First-principles data

Formula	Symmetry	Case	Theory	Remark	Formation energy [eV]
NbCo2Al3	P4/mmm	neutral Nb-on-Al antisite (8-fold site), 24-atom cell, from the pure elements	MACE-MPA-0 (machine-learned potential)	-	1.14
Ta6Nb5	C2/m	neutral Nb vacancy (next to 3 Nb and 5 Ta), 33-atom cell, Ta-rich	DFT-HSE06	doubtful: it includes the strain energy of another functional's geometry	3.18
La7Bi2SbN2	I4/mmm	neutral La vacancy (site 3 of 3), 24-atom cell, from the pure elements	r²SCAN+D4	-	1.45
Cr<sub>2</sub>GaS<sub>8</sub>Ti<sub>2</sub>	Imm2	neutral Ti vacancy, supercell size: 26 atoms, reference: pure elements	SCAN+rVV10	doubtful: it includes the strain energy of another functional's geometry	6.01
Al<sub>3</sub>As<sub>2</sub>Sb	Pm	neutral H interstitial defect, supercell size: 48 atoms, reference: pure elements	DFT-HSE06	doubtful: it includes the strain energy of another functional's geometry	1.92
Al<sub>2</sub>MnPdPt<sub>2</sub>Ti<sub>2</sub>	P-4m2	neutral Al-on-Ti antisite, supercell size: 32 atoms, reference: pure elements	DFT-PBEsol	-	0.20
AuCu<sub>4</sub>La	F-43m	neutral Cu-on-Au antisite, supercell size: 24 atoms, reference: pure elements	WC	doubtful: it includes the strain energy of another functional's geometry	1.23
GaTi<sub>6</sub>Zn	P4/mmm	neutral Ti vacancy (next to 2 Ga, 8 Ti and 2 Zn), supercell size: 32 atoms, reference: pure elements	MS1	doubtful: it includes the strain energy of another functional's geometry	2.14
CaClInO<sub>2</sub>	C2/m	neutral Cl vacancy, supercell size: 30 atoms, reference: pure elements	DFT-PBEsol	-	3.75
Pd2AuIn	P4/mmm	neutral C interstitial, 32-atom cell, from the pure elements	r²SCAN-L	doubtful: it includes the strain energy of another functional's geometry	3.66
Rb<sub>2</sub>Se<sub>5</sub>Si<sub>2</sub>	C2/c	neutral Se vacancy (site 6 of 6), supercell size: 36 atoms, reference: pure elements	DFT (LDA)	doubtful: it includes the strain energy of another functional's geometry	1.40
Mn3Pd12Sb	P4/mmm	neutral Pd vacancy (site 1 of 5), 32-atom cell, from the pure elements	PET-OMat-S (machine-learned potential)	-	1.44
Cl<sub>6</sub>MgMn<sub>2</sub>	C2/m	neutral Cl vacancy (next to 2 Mg and 1 Mn), supercell size: 36 atoms, reference: pure elements	MACE-MPA-0 (machine-learned potential)	not the ground state; doubtful: it includes the strain energy of another functional's geometry	3.11
kingstonite (Rh<sub>3</sub>S<sub>4</sub>)	-	neutral Rh-on-S antisite (site 2 of 4), 42-atom supercell, S-rich conditions	DFT-HSE06	doubtful: it includes the strain energy of another functional's geometry	5.47
AlAs<sub>7</sub>Ga<sub>4</sub>In<sub>2</sub>	R3m	neutral Al-on-Ga antisite (site 1 of 4), supercell size: 56 atoms, reference: pure elements	DFT-HSE06	-	-0.32
AgO<sub>8</sub>Pd<sub>6</sub>Y	Pm-3	neutral Pd vacancy, supercell size: 32 atoms, reference: pure elements	DFT-PBEsol	-	1.22
Cu<sub>2</sub>O<sub>10</sub>P<sub>2</sub>U	C2/m	neutral O vacancy (site 1 of 4), supercell size: 30 atoms, reference: pure elements	DFT-PBEsol	-	3.42
MnMo<sub>2</sub>Ti	F-43m	neutral Ti-on-Mn antisite, supercell size: 32 atoms, reference: pure elements	DFT (LDA)	doubtful: it includes the strain energy of another functional's geometry	-0.23
Bi<sub>3</sub>SiTe<sub>4</sub>Y<sub>8</sub>	R-3m	neutral Te vacancy (site 2 of 2), supercell size: 32 atoms, reference: pure elements	MS-PBEl	doubtful: it includes the strain energy of another functional's geometry	3.67
Nb<sub>3</sub>V	Fm-3m	neutral Nb vacancy (next to 4 Nb and 4 V), 32-atom supercell, V-rich conditions	DFT-r2SCAN	-	2.77
Al<sub>5</sub>As<sub>6</sub>In<sub>2</sub>Sb	Cm	neutral As-on-Al antisite (site 2 of 5), supercell size: 42 atoms, reference: pure elements	DFT-PBEsol	-	2.09
FePt<sub>2</sub>Ta	I4/mmm	neutral Pt-on-Fe antisite, supercell size: 36 atoms, reference: pure elements	PET-OMat-S (machine-learned potential)	-	-0.56
AlHRbSb	R3m	neutral Rb vacancy, supercell size: 32 atoms, reference: pure elements	r²SCAN+D3(BJ)-ATM	-	2.71
LaZn4	Cmcm	neutral La vacancy, 30-atom cell, Zn-rich	BEEF-vdW	doubtful: it includes the strain energy of another functional's geometry	1.63